DFT results

A Cd dopant on a Zn site (Cd_Zn) (4-fold site) in LaZn3In in C2/m (1 in 18) was studied in vdW-DF2 (remark: doubtful: it includes the strain energy of another functional's geometry), where its substitution energy E_sub equals 0.2 eV.